Computed values

At the r²SCAN level, NbW2MoB4 (Amm2) shows a reflectance (450 nm) of 51 %, a reflectance (550 nm) of 52 %, a reflectance (633 nm) of 56 % and a reflectance (650 nm) of 59 %.
At the r²SCAN level, CeBiNpN2 (I4mm, no. 107) shows a unscreened plasma energy of free electrons of 3.52 eV, a lowest plasmon of 14.87 eV, a sunlight absorbed by an opaque piece of 53 %, a daylight through a 10 nm film of 43 % and a mean interband ε2 from 800 to 2500 nm of 19.
According to r²SCAN+rVV10, Cs2Li2PaTe4 (C2/m, no. 12) has an electron mass (along b) of 2.9 m_e and an electron mass (at 3° from c) of 21 m_e.
According to r²SCAN, PdCrS2 (P63/mmc, no. 194) has an energy of formation of -0.56 eV/atom.